Simulation summary

| crystal | system | functional | remark | distance from the emptied site to the nearest O (after relaxation) [Å] | distance from the emptied site to the nearest Hf (after relaxation) [Å] |
|---|---|---|---|---|---|
| short-circuited Ru(0001)/HfO2(111)/Ru(0001) capacitor with a polar Pca2_1 film | 6 cation planes thick, hcp Ru strained to fit the film, abrupt single-domain model, polarization counted from cubic fluorite, polarized from bottom to top, with one O vacancy just above cation plane 1 from the bottom (by its place in the cubic fluorite), on a site that is fourfold in the bulk, one per 45 Å², neutral cell | r2SCAN+rVV10 | not checked against measurements | 2.00 | 2.18 |